Simulation summary

formula & symmetry & system & theory & remark & result \\
\hline
amorphous SiO₂ with 4.1 OH/nm² & - & dimethylbis(methylcyclopentadienyl)hafnium adsorbed on a full inhibitor layer of bis(dimethylamino)dimethylsilane (bound by SiMe2(NMe2)2 + H* → SiC4H12N* + C2H7N; 2.1 per nm²), slab cell with a surface area of 1.45 nm² & r2SCAN+rVV10 & one patch of a glass that a learned potential made; the slab has a lower form & d(C_mol···H_inh), shortest 2.47 Å; precursor Hf height relative to the top of the undisturbed layer (highest heavy atom) 1.7 Å; Bader charge of the adsorbate 0.00 e \\
monoclinic zirconium oxide & P2₁/c, no. 14 & substitutional Fe on the Zr site, lowest-energy configuration for each charge state & HSE06 & not checked against measurements & V_rel (q = -1, EF = VBM) -2.4 Å³; relaxation volume in charge state -1 with the Fermi level at the conduction band minimum -1.8 Å³ \\
reaction Si2H6* → 2 SiH3* on Si-terminated C54-TiSi2(111) precovered with 8.8 Si per nm² & - & lateral cell area: 1.36 nm² & harmonic transition-state theory on rev-vdW-DF2 & this method missed its lab check on clean surfaces' barriers & log10(k1/s⁻¹), forward step, T = 200 °C 2.7; log10(k1/s⁻¹), forward step, T = 300 °C 4.3; log10(k1/s⁻¹), forward step, T = 400 °C 5.5; log10 kb (s⁻¹ per site, unit coverages) at 300 °C -3.1; log₁₀ of the surface reaction probability per collision from the gas phase at 300 °C -7.9 \\
α-quartz GeO2 & P3121 & vacancy of Ge, charge -1, spin 1/2, about C1 symmetry, nucleus: O with 1 O at 1.45 Å and 1 Ge at 1.81 Å, part of the defect, 2.9 Å from the atom with the most spin & r2SCAN on HSE06 geometries & this charge is never the stable one & ¹⁷O quadrupole coupling constant -18.2 MHz; Voronoi spin population of the atom 0.007 electrons \\
near-interfacial V_O in an amorphous Al₂O₃/SiO₂ bilayer, both layers amorphous & - & z = 2.6 Å into a-Al₂O₃ (z = 0 at interface 1), bonding neighbors: 3 Al & HISS & one site in one model; not converged with the cell's size; the same calculation in HSE06 missed its lab check & effective correlation energy U_eff at charge state -1 -0.99 eV \\
reaction AlH3(N(CH3)3)* → AlH2(N(CH3)3)* + H* on Al-terminated θ-CuAl2(001) precovered with 8.2 Cl per nm² & - & lateral cell area: 1.46 nm² & harmonic transition-state theory on RPBE//rev-vdW-DF2 & the saddle has no imaginary mode on a rigid slab; the surface itself rearranges; the layer rearranges into a higher form than its reference, and a lower one may exist; any barrier to entering the layer is left out; may be too fast, as any rise to the separated fragments isn't counted & log10 of the reactive sticking probability at 300 °C, assuming no blocking by the layer -5.1 \\
amorphous 4:2:3 indium-gallium-zinc oxide & - & O atom (bonded to 2 Ga and 1 Zn at 1.81 to 1.95 Å), pristine, quenched model 1 & LAK on r2SCAN geometries & such values missed their lab check; a learned potential made the glass & oxygen-17 quadrupolar coupling C_Q 3.96 MHz \\
polar orthorhombic (Pca21) Hf₀.₅Zr₀.₅O₂ with Ti on 12.5% of the cation sites & - & stress-free, one Hf₁₄Zr₁₄Ti₄O₆₄ SQS, monodomain, 1 = long axis, 3 = polarization direction with fluorite as the nonpolar reference & PBEsol & not checked against measurements & elastic stiffness coefficient c44 (Voigt notation) 79 GPa; elastic stiffness coefficient c55 (Voigt notation) 74 GPa; elastic stiffness coefficient c66 (Voigt notation) 118 GPa \\
bare Ru(0001) & - & band of the Ru-N stretch of NH bonded to C and Ru (one mode per cell) at the reacting site after the step aniline → NHPh* + H* (aniline dissociates at a bond to H), 1.0 nm² cell & r2SCAN+rVV10 & the product may have lower forms & mean bond distance of the stretching bonds 2.132 Å; Cartesian interatomic force constant along the bond 5.9 eV/Å²; assigned motion's contribution to the vibrational band 57 % \\
bare (101) surface of anatase TiO₂ & - & ordered monolayer of the amine C4H11N (R-NH2 → RNH2*, R = butyl), coverage 2.58 molecules nm⁻², 1 per surface cell & BEEF-vdW on rev-vdW-DF2 geometries & this kind of calculation missed its lab check; such changes were mostly too negative & surface-dipole contribution to the work function change on coating (vacuum-level step, no band bending) -1.86 eV \\
12.5% Ce-substituted monoclinic HfO₂, P21/c, with dopant layers occupying successive neighbouring cation planes perpendicular to c of the polar phase & - & no external stress, supercell composition Hf₂₈Ce₄O₆₄ & PBEsol & not checked against measurements & ε∞ (mean) 5.27 \\
amorphous 1:2:1 indium-gallium-zinc oxide & - & O atom (of a hydroxyl; neighbours Ga at 2.05 Å (which has 4 O), Zn at 2.07 Å (4 O), In at 2.28 Å (5 O); H at 0.970 Å; 0.97 Å from the defect) at interstitial H (charge -1; as a hydroxyl; nearest metals Ga at 2.3 Å, Zn at 2.3 Å, In at 2.6 Å, Ga at 2.8 Å and Ga at 3.0 Å) & LAK on r2SCAN geometries & such values missed their lab check; a learned potential made the glass; it may ionize in a larger cell; metals trap two of the electrons, and in HSE06 such forms are almost never as stable as charge +1 & oxygen-17 quadrupolar coupling C_Q -6.33 MHz; EFG asymmetry parameter η 0.25 \\
amorphous HfO₂ with 6.7 OH/nm² & - & reaction MoO2Cl2 → MoO2Cl* + Cl*, slab cell with a surface area of 1.19 nm² & HSE06-D3(BJ)//r2SCAN+rVV10 & not checked against measurements; one patch of a glass that a learned potential made; other bonds change too & reaction energy with the products still adsorbed, referenced to the separated reactants -1.98 eV \\
reaction intermediate of Ni(CO)₃ + SiH₄ → NiH(SiH₃)(CO)₃ (oxidative addition, gas phase) & - & on the singlet surface, new bonds made with the old ones still present & ωB97X-D3(BJ) & - & length of the Si–H bond that is cleaved in the reaction 1.57 Å; Mayer bond order of the Si–H bond broken in the reaction 0.66; Ni–Si distance (bond formed in the reaction) 2.52 Å; Mayer bond order of the Ni–Si bond formed in the reaction 0.39; Ni–H distance (bond formed in the reaction) 1.62 Å; Mayer bond order of the Ni–H bond formed in the reaction 0.31 \\
gaseous Rh(PF3)2 & - & - & ωB97M-V//ωB97X-D3(BJ) & - & spin multiplicity of the ground state 2 \\
clean RuAl(110) surface & - & N atom (bonded to 2 C and Sn; one of 2 alike) of intact adsorbed Sn(NMe2)4, at a coverage of 1.00/nm² & PBEsol ΔSCF on r2SCAN+rVV10 geometries & not checked against measurements; partly dissociated, with a bond stretched by over 18%; at best metastable, as a reacted form is lower & vacuum-referenced N 1s binding-energy shift (using the adsorbate-free surface work function) relative to N bonded to 2 C and Sn in gaseous Sn(NMe2)4 -0.83 eV \\